{"formula": "La2YFe3Si6", "sg": "C2/m", "xc": "PET-OMat-S (machine-learned potential)", "polycrystalline shear modulus in the Voigt-Reuss-Hill approximation [GPa]": 51.80, "Young's modulus (Voigt–Reuss–Hill average) [GPa]": 133.8, "maximum phonon frequency at Γ (simulation cell) [1/cm]": 362.1, "alloy formation enthalpy from the R-3m parent compounds LaFeSi2 and YFeSi2 [meV per atom]": 12.25, "Poisson's ratio from the Hill-averaged bulk and shear moduli": 0.292, "polycrystalline longitudinal sound velocity [km/s]": 5.655}
{"formula": "Rb2CaMgAs2", "sg": "P-4m2", "xc": "DFT-PBEsol", "polycrystalline shear modulus in the Voigt-Reuss-Hill approximation [GPa]": 14.56, "Young's modulus (Voigt–Reuss–Hill average) [GPa]": 36.55, "stiffness matrix element C11 [GPa]": 52.93, "stiffness matrix element C12 [GPa]": 11.32, "stiffness matrix element C13 [GPa]": 14.98}
{"formula": "trigonal Al4CuAg", "sg": "P3m1", "xc": "DFT-PBEsol", "polycrystalline shear modulus in the Voigt-Reuss-Hill approximation [GPa]": 45.12, "Young's modulus (Voigt–Reuss–Hill average) [GPa]": 117.5, "stiffness matrix element C11 [GPa]": 153.0, "stiffness matrix element C12 [GPa]": 76.72, "stiffness matrix element C13 [GPa]": 66.60, "stiffness matrix element C33 [GPa]": 164.3}
{"formula": "trigonal AlZr3CN", "sg": "P-3m1", "xc": "PET-OMAD-S (machine-learned potential)", "polycrystalline shear modulus in the Voigt-Reuss-Hill approximation [GPa]": 98.24, "Young's modulus (Voigt–Reuss–Hill average) [GPa]": 239.8, "stiffness matrix element C11 [GPa]": 276.2, "stiffness matrix element C12 [GPa]": 79.71, "stiffness matrix element C13 [GPa]": 82.47, "stiffness matrix element C33 [GPa]": 247.2}
{"formula": "monoclinic BiScLi2Te4", "sg": "P2/m", "xc": "PET-MAD-S 1.6 (machine-learned potential)", "polycrystalline shear modulus in the Voigt-Reuss-Hill approximation [GPa]": 18.98, "Young's modulus (Voigt–Reuss–Hill average) [GPa]": 47.49, "Poisson's ratio from the Hill-averaged bulk and shear moduli": 0.251, "polycrystalline longitudinal sound velocity [km/s]": 3.149, "transverse sound velocity vt of the polycrystalline aggregate [km/s]": 1.816, "Debye temperature (elastic) [K]": 197.6}
{"formula": "cubic Pt3Ta", "sg": "Pm-3m", "xc": "PET-OMat-S (machine-learned potential)", "polycrystalline shear modulus in the Voigt-Reuss-Hill approximation [GPa]": 60.45, "Young's modulus (Voigt–Reuss–Hill average) [GPa]": 169.2, "stiffness matrix element C11 [GPa]": 341.9, "stiffness matrix element C12 [GPa]": 251.3, "stiffness matrix element C44 [GPa]": 73.33, "Poisson's ratio from the Hill-averaged bulk and shear moduli": 0.400}
{"formula": "TaNb6Ag", "sg": "Pm-3", "xc": "MACE-MPA-0 (machine-learned potential)", "polycrystalline shear modulus in the Voigt-Reuss-Hill approximation [GPa]": 49.91, "Young's modulus (Voigt–Reuss–Hill average) [GPa]": 134.8, "stiffness matrix element C11 [GPa]": 241.0, "stiffness matrix element C12 [GPa]": 105.2, "stiffness matrix element C44 [GPa]": 40.55, "Poisson's ratio from the Hill-averaged bulk and shear moduli": 0.351}
{"formula": "trigonal AlGa2In3As6", "sg": "P3m1", "xc": "PET-MAD-S 1.6 (machine-learned potential)", "polycrystalline shear modulus in the Voigt-Reuss-Hill approximation [GPa]": 31.56, "Young's modulus (Voigt–Reuss–Hill average) [GPa]": 80.66, "stiffness matrix element C11 [GPa]": 104.1, "stiffness matrix element C12 [GPa]": 42.96, "stiffness matrix element C13 [GPa]": 30.12, "stiffness matrix element C33 [GPa]": 131.1}
{"formula": "Cd2Zn3S3Se2", "sg": "R3m", "xc": "PET-OMat-S (machine-learned potential)", "polycrystalline shear modulus in the Voigt-Reuss-Hill approximation [GPa]": 22.83, "Young's modulus (Voigt–Reuss–Hill average) [GPa]": 60.22, "stiffness matrix element C11 [GPa]": 83.75, "stiffness matrix element C12 [GPa]": 40.84, "stiffness matrix element C13 [GPa]": 35.39, "stiffness matrix element C33 [GPa]": 109.4}
{"formula": "Mg3S2Se", "sg": "Immm", "xc": "PET-OMAD-S (machine-learned potential)", "polycrystalline shear modulus in the Voigt-Reuss-Hill approximation [GPa]": 48.53, "Young's modulus (Voigt–Reuss–Hill average) [GPa]": 119.6, "Poisson's ratio from the Hill-averaged bulk and shear moduli": 0.232, "polycrystalline longitudinal sound velocity [km/s]": 6.534, "transverse sound velocity vt of the polycrystalline aggregate [km/s]": 3.858, "Debye temperature (elastic) [K]": 482.6}
{"formula": "tetragonal YZnCa2", "sg": "P4mm", "xc": "PET-OMAD-S (machine-learned potential)", "polycrystalline shear modulus in the Voigt-Reuss-Hill approximation [GPa]": 17.94, "Young's modulus (Voigt–Reuss–Hill average) [GPa]": 44.49, "stiffness matrix element C11 [GPa]": 55.39, "stiffness matrix element C12 [GPa]": 12.82, "stiffness matrix element C13 [GPa]": 19.98, "stiffness matrix element C33 [GPa]": 41.10}
{"formula": "LaRuIn5", "sg": "P4/mmm", "xc": "PET-MAD-S 1.6 (machine-learned potential)", "polycrystalline shear modulus in the Voigt-Reuss-Hill approximation [GPa]": 43.45, "Young's modulus (Voigt–Reuss–Hill average) [GPa]": 107.1, "stiffness matrix element C11 [GPa]": 131.3, "stiffness matrix element C12 [GPa]": 25.28, "stiffness matrix element C13 [GPa]": 43.06, "stiffness matrix element C33 [GPa]": 115.9}
{"formula": "triclinic Ga4Pb3BaO10", "sg": "P1", "xc": "DFT-PBEsol", "polycrystalline shear modulus in the Voigt-Reuss-Hill approximation [GPa]": 28.89, "Young's modulus (Voigt–Reuss–Hill average) [GPa]": 75.10, "Poisson's ratio from the Hill-averaged bulk and shear moduli": 0.300, "polycrystalline longitudinal sound velocity [km/s]": 3.736, "transverse sound velocity vt of the polycrystalline aggregate [km/s]": 1.998}
{"formula": "monoclinic ZnSr5O6", "sg": "C2/m", "xc": "MACE-MPA-0 (machine-learned potential)", "polycrystalline shear modulus in the Voigt-Reuss-Hill approximation [GPa]": 44.63, "Young's modulus (Voigt–Reuss–Hill average) [GPa]": 110.9, "Poisson's ratio from the Hill-averaged bulk and shear moduli": 0.242, "polycrystalline longitudinal sound velocity [km/s]": 5.111, "transverse sound velocity vt of the polycrystalline aggregate [km/s]": 2.980, "Debye temperature (elastic) [K]": 386.5}
{"formula": "Hg3ZnS2Se2", "sg": "Cmm2", "xc": "PET-OMAD-S (machine-learned potential)", "polycrystalline shear modulus in the Voigt-Reuss-Hill approximation [GPa]": 17.15, "Young's modulus (Voigt–Reuss–Hill average) [GPa]": 46.76, "Poisson's ratio from the Hill-averaged bulk and shear moduli": 0.363, "polycrystalline longitudinal sound velocity [km/s]": 3.304, "transverse sound velocity vt of the polycrystalline aggregate [km/s]": 1.532, "Debye temperature (elastic) [K]": 175.1}
{"formula": "tetragonal ordered Ga0.2Al0.8Sb", "sg": "I-4", "xc": "MACE-MPA-0 (machine-learned potential)", "polycrystalline shear modulus in the Voigt-Reuss-Hill approximation [GPa]": 25.38, "Young's modulus (Voigt–Reuss–Hill average) [GPa]": 65.63, "stiffness matrix element C11 [GPa]": 81.21, "stiffness matrix element C12 [GPa]": 35.64, "stiffness matrix element C13 [GPa]": 41.59, "stiffness matrix element C33 [GPa]": 74.90}
{"formula": "Zr3As4", "sg": "I-43d", "xc": "PET-OMat-S (machine-learned potential)", "polycrystalline shear modulus in the Voigt-Reuss-Hill approximation [GPa]": 46.92, "Young's modulus (Voigt–Reuss–Hill average) [GPa]": 123.4, "stiffness matrix element C11 [GPa]": 179.0, "stiffness matrix element C12 [GPa]": 77.51, "stiffness matrix element C44 [GPa]": 44.53, "Poisson's ratio from the Hill-averaged bulk and shear moduli": 0.315}
{"formula": "orthorhombic SrNiGeZn2", "sg": "Cmcm", "xc": "MACE-MPA-0 (machine-learned potential)", "polycrystalline shear modulus in the Voigt-Reuss-Hill approximation [GPa]": 25.04, "Young's modulus (Voigt–Reuss–Hill average) [GPa]": 65.67, "Poisson's ratio from the Hill-averaged bulk and shear moduli": 0.311, "polycrystalline longitudinal sound velocity [km/s]": 3.907, "transverse sound velocity vt of the polycrystalline aggregate [km/s]": 2.045, "Debye temperature (elastic) [K]": 253.5}
{"formula": "tetragonal HgCs2GeSe4", "sg": "I-4", "xc": "PET-OMAD-S (machine-learned potential)", "polycrystalline shear modulus in the Voigt-Reuss-Hill approximation [GPa]": 6.22, "Young's modulus (Voigt–Reuss–Hill average) [GPa]": 16.98, "stiffness matrix element C11 [GPa]": 41.74, "stiffness matrix element C12 [GPa]": 25.76, "stiffness matrix element C13 [GPa]": 13.48, "stiffness matrix element C33 [GPa]": 20.51}
{"formula": "tetragonal Co2Ti2Dy", "sg": "I4/mmm", "xc": "SevenNet-0 (machine-learned potential)", "remark": "doubtful: it relaxed to a cell whose proportions differ from the given one's by over 8%", "polycrystalline shear modulus in the Voigt-Reuss-Hill approximation [GPa]": 30.51, "Young's modulus (Voigt–Reuss–Hill average) [GPa]": 84.87, "stiffness matrix element C11 [GPa]": 145.3, "stiffness matrix element C12 [GPa]": 110.8, "stiffness matrix element C13 [GPa]": 116.9, "stiffness matrix element C33 [GPa]": 208.9}
{"formula": "Sr2HfSnO6", "sg": "C2/m", "xc": "MACE-MPA-0 (machine-learned potential)", "polycrystalline shear modulus in the Voigt-Reuss-Hill approximation [GPa]": 80.97, "Young's modulus (Voigt–Reuss–Hill average) [GPa]": 205.8, "Poisson's ratio from the Hill-averaged bulk and shear moduli": 0.271, "polycrystalline longitudinal sound velocity [km/s]": 6.134, "transverse sound velocity vt of the polycrystalline aggregate [km/s]": 3.437, "Debye temperature (elastic) [K]": 475.1}
{"formula": "tetragonal AgMoZr2", "sg": "P4/mmm", "xc": "SevenNet-l3i5 (machine-learned potential)", "remark": "doubtful: it relaxed to a cell whose proportions differ from the given one's by over 8%", "polycrystalline shear modulus in the Voigt-Reuss-Hill approximation [GPa]": 22.59, "Young's modulus (Voigt–Reuss–Hill average) [GPa]": 63.57, "stiffness matrix element C11 [GPa]": 140.4, "stiffness matrix element C12 [GPa]": 100.7, "stiffness matrix element C13 [GPa]": 101.6, "stiffness matrix element C33 [GPa]": 139.1}
{"formula": "Y2Ni4Si2AsP", "sg": "Amm2", "xc": "PET-OMat-S (machine-learned potential)", "polycrystalline shear modulus in the Voigt-Reuss-Hill approximation [GPa]": 66.96, "Young's modulus (Voigt–Reuss–Hill average) [GPa]": 172.3, "maximum phonon frequency at Γ (simulation cell) [1/cm]": 393.5, "alloy formation enthalpy from the I4mm parent compounds YNi2SiP and YNi2SiAs [meV per atom]": -0.004, "Poisson's ratio from the Hill-averaged bulk and shear moduli": 0.286, "polycrystalline longitudinal sound velocity [km/s]": 5.921}
{"formula": "monoclinic Mg2Ge2P3N", "sg": "C2", "xc": "PET-OMAD-S (machine-learned potential)", "polycrystalline shear modulus in the Voigt-Reuss-Hill approximation [GPa]": 35.28, "Young's modulus (Voigt–Reuss–Hill average) [GPa]": 92.13, "maximum phonon frequency at Γ (simulation cell) [1/cm]": 593.8, "alloy formation enthalpy from the I-42d parent compounds MgGeP2 and MgGeN2 [meV per atom]": 61.79, "Poisson's ratio from the Hill-averaged bulk and shear moduli": 0.306, "polycrystalline longitudinal sound velocity [km/s]": 6.155}
{"formula": "tetragonal CuNiHf", "sg": "I4mm", "xc": "MACE-MPA-0 (machine-learned potential)", "polycrystalline shear modulus in the Voigt-Reuss-Hill approximation [GPa]": 69.24, "Young's modulus (Voigt–Reuss–Hill average) [GPa]": 179.0, "stiffness matrix element C11 [GPa]": 191.7, "stiffness matrix element C12 [GPa]": 117.6, "stiffness matrix element C13 [GPa]": 99.32, "stiffness matrix element C33 [GPa]": 294.1}
{"formula": "BaAg3Si", "sg": "I4mm", "xc": "PET-OMAD-S (machine-learned potential)", "polycrystalline shear modulus in the Voigt-Reuss-Hill approximation [GPa]": 21.37, "Young's modulus (Voigt–Reuss–Hill average) [GPa]": 57.81, "stiffness matrix element C11 [GPa]": 114.3, "stiffness matrix element C12 [GPa]": 27.36, "stiffness matrix element C13 [GPa]": 53.97, "stiffness matrix element C33 [GPa]": 90.19}
{"formula": "orthorhombic Pd5Os", "sg": "Cmmm", "xc": "MACE-MPA-0 (machine-learned potential)", "polycrystalline shear modulus in the Voigt-Reuss-Hill approximation [GPa]": 71.99, "Young's modulus (Voigt–Reuss–Hill average) [GPa]": 190.8, "Poisson's ratio from the Hill-averaged bulk and shear moduli": 0.325, "polycrystalline longitudinal sound velocity [km/s]": 4.579, "transverse sound velocity vt of the polycrystalline aggregate [km/s]": 2.331, "Debye temperature (elastic) [K]": 314.7}
{"formula": "orthorhombic CdBa3O4", "sg": "Cmmm", "xc": "DFT-PBEsol", "polycrystalline shear modulus in the Voigt-Reuss-Hill approximation [GPa]": 25.72, "Young's modulus (Voigt–Reuss–Hill average) [GPa]": 67.92, "Poisson's ratio from the Hill-averaged bulk and shear moduli": 0.321, "polycrystalline longitudinal sound velocity [km/s]": 3.889, "transverse sound velocity vt of the polycrystalline aggregate [km/s]": 1.998}
{"formula": "monoclinic SnCdAg2Se2S2", "sg": "Pm", "xc": "PET-OMAD-S (machine-learned potential)", "polycrystalline shear modulus in the Voigt-Reuss-Hill approximation [GPa]": 10.79, "Young's modulus (Voigt–Reuss–Hill average) [GPa]": 30.28, "maximum phonon frequency at Γ (simulation cell) [1/cm]": 293.6, "alloy formation enthalpy from the Pm parent compounds Ag2CdSnS4 and Ag2CdSnSe4 [meV per atom]": 8.546, "Poisson's ratio from the Hill-averaged bulk and shear moduli": 0.403, "polycrystalline longitudinal sound velocity [km/s]": 3.491}
{"formula": "monoclinic Sn6S5Se", "sg": "C2/m", "xc": "DFT-PBEsol", "polycrystalline shear modulus in the Voigt-Reuss-Hill approximation [GPa]": 31.35, "Young's modulus (Voigt–Reuss–Hill average) [GPa]": 80.04, "Poisson's ratio from the Hill-averaged bulk and shear moduli": 0.277, "polycrystalline longitudinal sound velocity [km/s]": 4.312, "transverse sound velocity vt of the polycrystalline aggregate [km/s]": 2.396, "Debye temperature (elastic) [K]": 275.0}
{"formula": "trigonal PSeCl", "sg": "P3m1", "xc": "PET-OMat-S+D3(BJ) (machine-learned potential)", "polycrystalline shear modulus in the Voigt-Reuss-Hill approximation [GPa]": 15.92, "Young's modulus (Voigt–Reuss–Hill average) [GPa]": 39.99, "stiffness matrix element C11 [GPa]": 81.67, "stiffness matrix element C12 [GPa]": 27.16, "stiffness matrix element C13 [GPa]": 8.54, "stiffness matrix element C33 [GPa]": 30.19}
{"formula": "CaMgPd2Al2", "sg": "P-3m1", "xc": "PET-OMAD-S (machine-learned potential)", "polycrystalline shear modulus in the Voigt-Reuss-Hill approximation [GPa]": 33.36, "Young's modulus (Voigt–Reuss–Hill average) [GPa]": 86.03, "stiffness matrix element C11 [GPa]": 151.1, "stiffness matrix element C12 [GPa]": 60.83, "stiffness matrix element C13 [GPa]": 41.94, "stiffness matrix element C33 [GPa]": 72.13}